DFT results

formula, space group, system, theory, remark, result
amorphous AlOF, -, "reaction Al* + 3 F* + Zn(C2H5)2(g) → Al vacancy + AlF2(C2H5)(g) + ZnF(C2H5)(g) at a top Al atom (originally bonded to 4 F and 2 O), reconstructed surface, 1.39 nm² cell", ωB97M-V//r2SCAN+rVV10, r2SCAN+rVV10 missed its lab check on which materials etch; one site of one small amorphous model, total reaction energy per atom removed 5.93 eV
isolated neutral Ti–Y atom pair, -, "lowest-lying state found, measured from the free-atom dissociation limit", scalar-relativistic r2SCAN, not checked against measurements, pair potential V(r) at r = 0.25 Å 9044.2 eV; pair potential V(r) at r = 0.3 Å 5973.0 eV; pair potential V(r) at r = 0.35 Å 4105.1 eV; pair potential V(r) at r = 0.4 Å 2818.5 eV; pair potential V(r) at r = 0.45 Å 2005.9 eV; pair potential V(r) at r = 0.5 Å 1476.6 eV
amorphous In-Ga-Zn oxide (In:Ga:Zn = 4:1:1), -, "In atom (bonded to 5 O and 1 H; to 5 O without the defect; 2.40 Å from the defect) at interstitial H (charge -1; as H on metal; nearest metals In at 1.8 Å, In at 2.0 Å, In at 2.4 Å, In at 3.2 Å and In at 3.6 Å)", r²SCAN, "such values missed their lab check, which had only other elements; a learned potential made the glass; the structure isn't a minimum in HSE06; usually not the lowest form at this charge; includes a lasting rearrangement of the glass", ¹¹⁵In NQCC (C_Q) -236 MHz; quadrupolar asymmetry parameter ηQ 0.43
Ti, P63/mmc, dissolved Cu, optB86b-vdW on r2SCAN geometries, the same calculation in r2SCAN missed its lab check, "equilibrium activation enthalpy of interstitial diffusion, with its most stable site as the zero of energy 2.06 eV"
amorphous Ta2O5 film surface with an areal OH density of 4.7/nm², -, "reaction [C6H6N]* + Ru(tmm)(CO)3 → [C6H6N]Ru(tmm)(CO)2* + CO (Ru(tmm)(CO)3 = tricarbonyl(trimethylenemethane)ruthenium) at a full inhibitor layer of aniline (bound by aniline + OH* → C6H6N* + H2O; 3.9 per nm²), cell footprint 1.27 nm²", HSE06-D3(BJ)//r2SCAN+rVV10, not checked against measurements; one patch of a glass that a learned potential made; the slab has a lower form, "energy of the transition state with respect to the separated reactants 1.94 eV; activation energy from the adsorbed state 2.50 eV; ΔE_rxn (separated reactants → adsorbed products) 1.92 eV; overall reaction energy, separated reactants to separated products 1.93 eV"
hexagonal NbRh3, "P63/mmc, hexagonal", -, RPBE + Boltzmann transport, the same calculation in r2SCAN missed its lab check, electron-phonon resistivity at 673 K along [100] 30.7 μΩ cm; c-axis phonon-limited resistivity at 673 K 27.9 μΩ cm; directionally averaged electron-phonon resistivity at 673 K 29.7 μΩ cm
cubic BAs, "F-43m, cubic", "hydrogen–arsenic defect pair (H_i–As_B), ground-state configuration in each charge state", r²SCAN, not checked against measurements, lowest principal value of the force dipole tensor at defect charge q = 0 (positive when it dilates the crystal) 15.2 eV; intermediate eigenvalue of the elastic dipole tensor in charge state 0 (positive for lattice expansion) 19.4 eV; largest eigenvalue of the defect force-dipole tensor at charge 0 (positive when the defect expands the lattice) 19.4 eV
elementary step CH3CH2CH2CH3* + * → CH3CH2CH2CH2* + H* on CoSi2(111) with Si termination, -, -, harmonic transition-state theory on RPBE//rev-vdW-DF2, "the reactant is unbound in this method, so this means little", log10 of the forward rate constant in s⁻¹ at 200 °C -2.9; log10 of the forward rate constant in s⁻¹ at 300 °C -0.3; log10 of the forward rate constant in s⁻¹ at 400 °C 1.5
amorphous In-Ga-Zn-O (In:Ga:Zn = 1:3:2), -, "O atom (bonded to 1 In and 2 Ga; to 2 In and 2 Ga without the defect; 2.80 Å from the defect) at interstitial H (charge -1; as H on metal; nearest metals In at 1.7 Å, Zn at 1.9 Å, Ga at 2.3 Å, Ga at 2.9 Å and In at 3.3 Å)", r²SCAN, "not checked against measurements; a learned potential made the glass; usually not the lowest form at this charge; without the cell's charged background, about 0.2 eV higher per unit of positive charge; with the core hole its sign may differ", "initial-state contribution to the O 1s binding energy shift from the average over O atoms in the defect-free film 0.19 eV; O 1s binding energy shift in the initial-state approximation, relative to the same atom without the defect -0.23 eV"
gas-phase CH4 activation by RhCl(PF3) through oxidative addition to yield RhH(CH3)Cl(PF3), -, -, ωB97M-V//ωB97X-D3(BJ), this method missed its lab check on activation energies, "TS enthalpy relative to isolated reactants (triplet surface, T = 298 K) 104.4 kJ mol⁻¹"
HfO2, Pca21, "vacancy of Hf next to a vacancy of O, charge -3, spin 1/2, on the O site with 3 Hf at a mean 2.10 Å, about C1 symmetry", DD-PBE0 on HSE06 geometries, the electron may be partly the host's own, total spin population on the Hf atoms 0.63 electrons; total spin population on the O atoms 0.37 electrons
the Σ11 (441)/(-2-25)[1-10] asymmetric tilt grain boundary in fcc Ag, -, -, r²SCAN, a lower structure may exist; may depend on the cell's size, d_min(Ag-Ag) 2.69 angstrom